crystal	space group	system	functional	remark	result
zincblende magnesium telluride	-	-	Boltzmann equation in r²SCAN	-	ratio of coherence conductivity κc to total lattice thermal conductivity κL at 300 K (BTE with the r2SCAN functional) 0.63 %; ratio of κL in the most conductive direction to that in the least conductive at 300 K (Boltzmann transport, r²SCAN) 1.00; smallest principal value of the lattice thermal conductivity tensor at 300 K from the Boltzmann transport equation with r²SCAN 18.18 W/(m·K); mean fractional phonon linewidth at T = 300 K from r²SCAN Boltzmann transport calculations 0.78 %; lattice thermal conductivity (κxx + κyy + κzz)/3 at 300 K in r2SCAN 18.2 W/(m·K)
CdHg2S3	Imm2	temperature: 300	Boltzmann equation in r²SCAN	-	lattice thermal conductivity (κxx + κyy + κzz)/3 at 300 K in r2SCAN 0.735 W/(m·K); smallest principal value of the lattice thermal conductivity tensor at 300 K from the Boltzmann transport equation with r²SCAN 0.58 W/(m·K); ratio of κL in the most conductive direction to that in the least conductive at 300 K (Boltzmann transport, r²SCAN) 1.50; mean fractional phonon linewidth at T = 300 K from r²SCAN Boltzmann transport calculations 6.96 %; ratio of coherence conductivity κc to total lattice thermal conductivity κL at 300 K (BTE with the r2SCAN functional) 18.31 %
GaInAg2Te2Se2	C2	-	HSE	-	calculated band gap Eg 1.14 eV
Nb5Sr2O9	P4/mmm	-	r²SCAN	-	elastic shear modulus 109 GPa; elastic modulus (E) 277 GPa
Zn2SeS	P3m1	temperature: 300	HSE	-	κph at 300 K along the most thermally conductive direction, from the BTE at the HSE06 level 16.95 W/(m·K); Tr(κL)/3 of the isotope-pure crystal at 300 K from the phonon Boltzmann equation with HSE06 17.65 W/(m·K); HSE06-BTE ratio of four-phonon to total scattering for heat-conducting modes at T = 300 K 13.3 %; Λ at κ_cum/κL = 0.5 (HSE06 phonon BTE, 300 K) 235.7 nm; BTE-calculated a-axis lattice thermal conductivity κL at T = 300 K at the HSE06 level 16.95 W/(m·K); κL along b at 300 K (BTE, HSE06) 16.95 W/(m·K)
platinum monosulfide	R-3m	spin-orbit: if heavy	Ziman's formula (on r²SCAN's electron-phonon coupling, with PBEsol's spin-orbit correction)	-	(1/ρ)(dρ/dT) of the phonon-limited resistivity at 300 K in r2SCAN with any SOC correction 0.372 % per K
Ir4Si5	P21/m	wavelength: 633, thickness: 10	r²SCAN	-	yellowness (b*) -1; chroma C* 2; α_sol (flat surface) 59 %; daylight transmittance at a film thickness of 10 nm 33 %; hyperbolic bandwidth 0.21 eV; absolute reflectance anisotropy between polarizations at 633 nm 10 points
TaCaN2	R-3m	-	r²SCAN, for the best-conducting or the mean polarisation	-	photon energy for an interband contribution of 1 to the imaginary permittivity (light polarized along the best-conducting direction or polarization-averaged) 0.61 eV; lowest plasmon energy for the electric field along the most conductive direction or averaged over directions 1.94 eV
hexagonal zirconium monophosphide	P63/mmc	-	isotropic Eliashberg theory in r²SCAN	-	isotropic Eliashberg Tc (r2SCAN, SOC-corrected where applicable) 0.0 K
LuIn2Sn	P4/mmm	-	r²SCAN	-	V/N 24.2 Å³/atom
TiV3O9	Cc	-	r²SCAN+U	the magnetic order is undecided	net magnetic moment μ 0.08 Bohr magnetons per atom
Y3U2Ru4	C2/m	(20-3) surface	r²SCAN	-	electron work function 3.33 eV